r²SCAN gives a neutral Ni vacancy (site 5 of 8) in FePtPd2Ni12 (Pmm2) (32-atom cell) (remark: doubtful) a net spin moment of the cell of 25.87 μB.

r²SCAN predicts that bromine-site sulfur (4-fold site) in CsAg2Br3 (Cmcm, #63) (site fraction 1/12) has a net spin moment of the cell of 0.999 μB and a largest spin moment on one atom of 0.278 μB.

r²SCAN predicts that sulfur-site chlorine (site 2 of 3) in Y3CuGeS7 (P6_3, #173) (site fraction 1/28) has a net spin moment of the cell of 1 μB and a largest spin moment on one atom of 0.234 μB.

r2SCAN+D3(BJ) predicts that titanium-site vanadium in K2HTiF7 (P2_1/m, #11) (site fraction 1/4) (remark: doubtful: it relaxed to a cell whose proportions differ from the given one's by over 8%) has a net spin moment of the cell of 1 μB and a largest spin moment on one atom of 0.832 μB.

r²SCAN gives hafnium-site vanadium in Hf2MoO6 (C2/m, #12) (25% V-doped) a net spin moment of the cell of 5 μB.

PBEsol+D3(BJ) predicts that zinc-site indium (site 1 of 3) in Mg2Zn3Se2Te3 (Cm, #8) (site fraction 1/9) (remark: doubtful: the moment doesn't fit the electron count, so bands are partly filled on this k-mesh) has a net spin moment of the cell of 0.877 μB and a largest spin moment on one atom of 0.172 μB.

TASK gives Si substituting for Se (site 1 of 3) in Ag3PSe4 (Pmn21) (12.5% Si) (remark: doubtful) a net spin moment of the cell of 0.448 μB and a largest spin moment on one atom of 0.108 μB.

r²SCAN predicts that copper-site scandium (site 1 of 2) in kesterite-type Cu2ZnGeS4 (site fraction 1/8) (remark: doubtful: the moment doesn't fit the electron count, so bands are partly filled on this k-mesh) has a net spin moment of the cell of 0.518 μB and a largest spin moment on one atom of 0.191 μB.